Calculated properties

We ran MACE-MPA-0 (machine-learned potential) on LaIrSb (space group No. 189) and found that its lowest optical-branch frequency at the BZ center (negative for an imaginary mode) is 50.90 1/cm.

We ran rVV10 on U2CuAuSn2 (space group No. 187) and found that its DOS within ~0.4 eV of EF is 1.410 states/eV per atom, its spin polarisation of the electronic states near the Fermi level is 49.84 % and its maximum local spin moment is 2.334 Bohr magnetons.

We ran DFT-PBEsol on Ti_Cr (8-fold site) in Cr5BSi3 (space group No. 193) (1 of 20 replaced) and found that its lattice parameter a is 6.954 Å, its lattice parameter c is 4.677 Å, its average distance from the dopant site to its 8 nearest neighbors is 2.461 Å and its volumetric strain based on volume per atom is 1.258 %.

When As substituting for S (site 3 of 4) in RbSbS2 (space group P-1) (1 in 16) is calculated with DD-RSH-CAM (remark: doubtful), the calculated widest band gap in the vicinity of the Fermi level is 1.638 eV.

We ran WC on V_Zr^{0} (site 3 of 3) in Zr5S8 (space group No. 12) (26-atom supercell) and found that its DOS within ~0.4 eV of EF is 0.342 states/eV per atom.

We ran DFT-PBEsol on the (11-20) surface of RbTlI2 (space group No. 160) (12.3 Å thick film) and found that its valence band maximum below the vacuum level is 5.01 eV.

We ran DFT-PBEsol on SrAgCu2 (space group No. 160) and found that its calculated band-gap energy is 0.00 eV.

We ran GAM on the (1 0 0) surface of BaInP (space group No. 129) (11.3 Å thick film) and found that its vacuum work function is 3.21 eV.

We ran DFT (LDA) on TiMnIrZn (space group F-43m) and found that its net magnetic moment μ is 0.49 Bohr magnetons per atom.

When Ba2PtNi (space group No. 160) is calculated with MACE-MPA-0 (machine-learned potential), the single-crystal elastic constant C44 is 3.37 GPa and the Poisson's ratio (Hill) is 0.300.

We ran DFT-r2SCAN on the (0 0 1) surface of anticotunnite Mg2Si (12.0 Å thick film) and found that its surface energy σ is 0.81 J/m2.

We ran DFT-PBEsol on a slab model of the (100) surface of TiCo2Al2 (film thickness ~11 Å) and found that its DOS within ~0.2 eV of EF is 0.881 states/eV per atom, its spin polarisation of the electronic states near the Fermi level is -6.50 % and its maximum local spin moment is 1.274 Bohr magnetons.

We ran rVV10 on a two-dimensional structure of NiSe (space group No. 164) (N = 2 layers) and found that its cleavage energy is 0.49 J/m2.

We ran r²SCAN+rVV10 on Ir_S in GaS (space group No. 166) (1 of 14 replaced) and found that its substitutional energy is 4.20 eV.

When V_N^{0} in GaBNP (space group No. 26) (32-atom supercell) is calculated with DFT-HSE06, the calculated widest band gap in the vicinity of the Fermi level is 1.063 eV and the calculated energy gap between occupied and unoccupied states is 0.000 eV.

When Cl_C in C (space group No. 227) (1 of 54 replaced) is calculated with DFT-PBEsol (remark: doubtful), the substitutional energy is 14.46 eV.